SG4 run on Pd₃Te₂ (R32), (0001)-oriented surface, thickness t = 10.6 Å (remark: doubtful: it includes the strain energy of another functional's geometry) finished: surface energy = 1.17 J/m²
DFT-r2SCAN run on IrNiSn₄ (P4/mmm), (101)-oriented surface, thickness t = 7.2 Å finished: surface energy = 0.71 J/m²
MACE-MPA-0 (machine-learned potential) run on Y₂Pt₂Sn (P4/mbm), (100)-oriented surface, thickness t = 11.4 Å finished: surface energy = 1.25 J/m²
DFT-HSE06 run on Hf₄AuZnC₂ (P6̄m2), (112̄0)-oriented surface, thickness t = 6.5 Å (remark: doubtful: it includes the strain energy of another functional's geometry) finished: surface energy = 2.10 J/m²
DFT-r2SCAN run on Ba4Sr2Ca3 (C2/m), (010) surface, 4.7 Å film finished: surface energy = 0.37 J/m²
HISS run on AgIn₅ (P4/mmm), (110)-oriented surface, thickness t = 9.2 Å (remark: doubtful: it includes the strain energy of another functional's geometry) finished: surface energy = 0.46 J/m²
DFT-r2SCAN run on TiAl₂ (I4₁/amd), (001)-oriented surface, thickness t = 6.0 Å finished: surface energy = 1.72 J/m²
DFT (LDA) run on Zr₅S₂ (C2/c), (001)-oriented surface, thickness t = 12.7 Å (remark: doubtful: it includes the strain energy of another functional's geometry) finished: surface energy = 1.92 J/m²
DFT-r2SCAN run on Y₃Pd₂Ga₃Ge (P6̄2m), (101̄0)-oriented surface, thickness t = 12.7 Å finished: surface energy = 1.38 J/m²
DFT-HSE06 run on MgY₂S₃ (I4/mmm), (001)-oriented surface, thickness t = 8.2 Å (remark: doubtful: it includes the strain energy of another functional's geometry) finished: surface energy = 0.95 J/m²
DFT-r2SCAN run on ordered Ca₂NBr₀.₅I₀.₅ (R3̄m), (112̄0)-oriented surface, thickness t = 5.6 Å finished: surface energy = 0.85 J/m²
DFT (LDA) run on beta-FeB (Pnma), (001)-oriented surface, thickness t = 7.9 Å (remark: doubtful: it includes the strain energy of another functional's geometry) finished: surface energy = 3.89 J/m²
DFT-HSE06 run on K₂PdTe₂ (Immm), (100)-oriented surface, thickness t = 12.0 Å (remark: doubtful: it includes the strain energy of another functional's geometry) finished: surface energy = 0.56 J/m²
DFT-HSE06 run on HfZr3Au2 (P4mm), (110) surface, 9.2 Å film (remark: doubtful: it includes the strain energy of another functional's geometry) finished: surface energy = 1.96 J/m²
DFT-PBEsol run on ScCuSnSe₂Te (Cmcm), (110)-oriented surface, thickness t = 11.3 Å finished: surface energy = 0.46 J/m²
DFT-r2SCAN run on AgBiSF₂ (Cmcm), (100)-oriented surface, thickness t = 3.8 Å finished: surface energy = 0.20 J/m²